compound	system	theory	Hirshfeld charge of the Sb atom (as an adatom) [e]	Hirshfeld charge of the Sb atom (in the top layer) [e]
clean Si(001)-2×1, strained by −3.0% in its plane	reaction Sb (adatom) + Si (top layer) → Sb (top layer) + Si (adatom) (incorporation of an adatom), 2.22 nm² cell	r2SCAN+rVV10	0.12	0.07